First-principles data

With r2SCAN, we obtain for an O vacancy with added H near the interface of monoclinic HfO₂(001) on amorphous SiO₂ (d = 0.8 Å from interface 2 into m-HfO₂) (remark: one site in one model; the defect moves or rebonds away from this site; the passivant doesn't stay bonded at the defect; includes a wider rearrangement of the stack; its depth differs with its charge; not checked against measurements) a binding energy (positive if bound) relative to interstitial H 4.7 Å into the monoclinic HfO2 (Fermi level at the VBM of monoclinic HfO2) of 0.27 eV.